DFT-PBEsol predicts that VRu<sub>5</sub>ZrN<sub>7</sub> (R3m, rhombohedral) has a N(E) within ~0.4 eV of E<sub>F</sub> of 0.590 states/eV per atom, a spin polarization near the Fermi level of 13.83 % and a highest spin moment of any atom of 0.607 μB. DFT-PBEsol gives ScTi2VO6 (R3) (R3 order with 100% unlike pairs) a N(E) within ~0.4 eV of E<sub>F</sub> of 0.470 states/eV per atom, a spin polarization near the Fermi level of -8.69 % and a highest spin moment of any atom of 1.874 μB. HSE12s predicts that NbW2Al (I4/mmm) has a N(E) within ~0.4 eV of E<sub>F</sub> of 0.779 states/eV per atom. MS1 predicts that AgIn<sub>5</sub> (I4/mcm, tetragonal) (remark: doubtful) has a N(E) within ~0.4 eV of E<sub>F</sub> of 0.361 states/eV per atom. mTASK gives ordered ScTe<sub>0.5</sub>Se<sub>0.5</sub> (R3m, rhombohedral) (R3m-ordered, unlike-pair fraction 40%) a N(E) within ~0.4 eV of E<sub>F</sub> of 0.413 states/eV per atom. MS-PBEl gives La<sub>2</sub>Ag<sub>3</sub>Al (Fmmm, orthorhombic) (+6.75% shear deformation between [001] and [010]) a N(E) within ~0.4 eV of E<sub>F</sub> of 0.760 states/eV per atom. mBEEF gives Au<sub>2</sub>InSeS<sub>2</sub> (Cc, monoclinic) a N(E) within ~0.4 eV of E<sub>F</sub> of 0.187 states/eV per atom. TPSS gives CoPt<sub>2</sub>Ni<sub>3</sub>Si<sub>6</sub> (P4mm, tetragonal) a N(E) within ~0.4 eV of E<sub>F</sub> of 0.284 states/eV per atom. DFT-r2SCAN gives Sc<sub>3</sub>P<sub>2</sub>Bi (P6<sub>3</sub>/mmc, hexagonal) (uniaxial [0001] strain of -1.5%) (remark: doubtful: the average over energy may be far from the value at the Fermi level itself, and can even change the other way) a N(E) within ~0.4 eV of E<sub>F</sub> of 0.350 states/eV per atom. DFT-PBEsol gives La4In3 (R-3) a N(E) within ~0.4 eV of E<sub>F</sub> of 1.022 states/eV per atom, a Hill shear modulus of 17.98 GPa, a Hill Young's modulus E<sub>H</sub> of 48.12 GPa, a second-order elastic constant C<sub>11</sub> of 83.09 GPa, a second-order elastic constant C<sub>12</sub> of 39.98 GPa and a second-order elastic constant C<sub>13</sub> of 25.92 GPa. r2SCAN+D3(BJ) predicts that Ti<sub>3</sub>VS<sub>3</sub>Se<sub>5</sub> (P3m1, trigonal) (uniaxial [1-100] strain of +1.5%) has a N(E) within ~0.4 eV of E<sub>F</sub> of 0.359 states/eV per atom, a spin polarization near the Fermi level of 11.35 % and a highest spin moment of any atom of 1.188 μB. DFT-PBEsol predicts that Fe<sub>3</sub>MnCo<sub>2</sub>Ni<sub>6</sub> (Pm, monoclinic) has a N(E) within ~0.4 eV of E<sub>F</sub> of 1.114 states/eV per atom, a spin polarization near the Fermi level of -29.32 % and a highest spin moment of any atom of 3.087 μB.